Computed values

When an O vacancy near the interface of orthorhombic HfO2(100) on amorphous SiO2 (4.5 Å into the orthorhombic HfO2 from interface 1, at a site bonded to 3 Hf) is calculated with HSE (remark: one site in one model; shallow levels aren't counted; a nearby site is lower; a lower state of another sort isn't counted), the thermodynamically stable charge state at EF = E_VBM of orthorhombic HfO2 is 2 e and the q_stable at EF = E_CBM of orthorhombic HfO2 is -2 e.